When the band of the bend of OH bonded to two Hf (the 4th highest in wavenumber of 7 such; one mode per cell) at the reacting site before the step O-H* + O-Hf(OH)3* → (O)2Hf(OH)2* + H2O (earlier: HfCl4 binds at O-H and loses Cl as HCl, then H2O replaces the grafted group's Cl with OH, releasing HCl (three times)) on hydroxylated monoclinic HfO2(-111), with 2.3 terminal OH and 2.3 bridging OH per nm² (1.3 nm² cell) is calculated with PBEsol (remark: not checked against measurements), the infrared intensity (per cell, field normal to the surface) is 41 km/mol.
When the band of the rock of SiH3 bonded to Si (2 modes per cell) at the reacting site after the step Si2H6(g) → SiH3* + SiH3* (at the two atoms of one dimer (bare Si and bare Ge)) on (2×1) Si(001) with H termination everywhere else (2.4 nm² cell) is calculated with rev-vdW-DF2 (remark: not checked against measurements; the product may have lower forms), the infrared intensity (per cell, field normal to the surface) is 1.3 km/mol.
When the band of the antisymmetric deformation of CH3 bonded to Ir (mixed with the antisymmetric deformation of CH3 bonded to Pt; 2 modes per cell) at the reacting site after the step Pt(MeCp)Me3 → Pt(MeCp)Me2* + Me* on clean Ir(111) surface (1.0 nm² cell) is calculated with rev-vdW-DF2 (remark: not checked against measurements; other bonds also changed, which the equation doesn't show; the product may have lower forms), the infrared intensity (per cell, field normal to the surface) is 0.8 km/mol.
When the band of the bend of OH bonded to Si (mixed with the Si-O stretch of OH bonded to Si; the lower in wavenumber of 2 such; one mode per cell) at the reacting site before the step O-HfCl3* + tBuOH → O-HfCl2(OtBu)* + HCl (earlier: HfCl4 binds at O-H and loses Cl as HCl) on α-cristobalite SiO2(101) with 4.9 single silanols per nm² (1.6 nm² cell) is calculated with PBEsol (remark: not checked against measurements; rough, from few k-points), the infrared intensity (per cell, summed over both in-plane directions) is 11 km/mol.
We ran PBEsol on the band of the N-H stretch of weakly hydrogen-bonded NH bonded to two Si (3 modes per cell) at the reacting site before the step N-H* + HfI4 → N-HfI3* + HI on β-Si3N4(0001) with surface densities of 6.0 nm⁻² for NH2 and 6.0 nm⁻² for NH (1.5 nm² cell) (remark: not checked against measurements) and found that its infrared intensity (per cell, field normal to the surface) is 56 km/mol.
When the band of the bend of OH bonded to Ga (mixed with the bend of OH bonded to two Zn; the lower in wavenumber of 2 such; one mode per cell) at the reacting site before the step O-H* + O-AlCl2* → (O)2AlCl* + HCl (earlier: AlCl3 monomer binds at O-H and loses Cl as HCl) on a-InGaZnO4 surface at a coverage of 6.9 OH/nm² (1.2 nm² cell) is calculated with r²SCAN+rVV10 (remark: not checked against measurements; one small patch, and a learned potential made the glass; other bonds also changed, which the equation doesn't show), the infrared intensity (per cell, field normal to the surface) is 0.2 km/mol.
We ran rev-vdW-DF2 on the band of the bend of SiH bonded to two Ge and Si (mixed with the bend of SiH bonded to three Ge; 5 modes per cell) on Si0.5Ge0.5(100)-(2×1), with one H on each dimer atom (1.2 nm² cell) (remark: not checked against measurements; one random arrangement of the alloy) and found that its infrared intensity (per cell, field normal to the surface) is 0.5 km/mol.
We ran r²SCAN+rVV10 on the band of the symmetric C-H stretch of CH3 bonded to Ru (one mode per cell) at the reacting site after the step InMe3 → InMe2* + Me* on Ru(0001), with a quarter layer of O in hcp hollows (2×2) (1.0 nm² cell) (remark: not checked against measurements; the product may have lower forms) and found that its infrared intensity (per cell, field normal to the surface) is 16 km/mol.